Simulation summary

According to MACE-MPA-0 (machine-learned potential), the neutral In vacancy (VIn) in Ti3InO (space group #63) (vs. pure elements, 30 atoms/cell) has a formation energy of 2.04 eV.
At the HSE06 hybrid DFT level, neutral interstitial Cu (Cu_i) in HfZrCu2Sn4 (space group #99) (vs. pure elements, 32 atoms/cell) (remark: doubtful: it includes the strain energy of another functional's geometry) shows a formation energy of 1.01 eV.
According to GGA-PBEsol, the neutral O vacancy (VO) (next to 2 Ti) in Ba3Ti2SnO9 (space group #35) (vs. pure elements, 30 atoms/cell) has a formation energy of 5.90 eV.
According to r2SCAN+D3(BJ), the neutral H interstitial (H_i) in RbO8 (space group #123) (supercell size: 36 atoms, chemical potential limit: O-rich) (remark: doubtful: a missing or small moment may come from starting with too little spin, or none) has a formation energy of 2.69 eV.
At the r2SCAN+SOC level, neutral interstitial In (In_i) in LaAgIn5 (space group #123) (vs. pure elements, 28 atoms/cell) (remark: doubtful: it includes the strain energy of another functional's geometry) shows a formation energy of 0.75 eV.
At the r2SCAN meta-GGA level, a neutral Al-on-Zn antisite (next to 3 Al and 6 Mg) in MgZnAl (space group P31m) (27-atom cell, from the pure elements) shows a formation energy of 0.31 eV.
According to DFT-LDA, the neutral Al vacancy (VAl) (14-fold site) in ScFe4Al8 (space group #139) (vs. pure elements, 26 atoms/cell) (remark: doubtful: it includes the strain energy of another functional's geometry) has a formation energy of 2.78 eV.
At the GGA-PBEsol level, the neutral O vacancy (VO) (next to 2 Zn) in Sr2ZnO3 (space group #71) (vs. pure elements, 30 atoms/cell) shows a formation energy of 4.22 eV.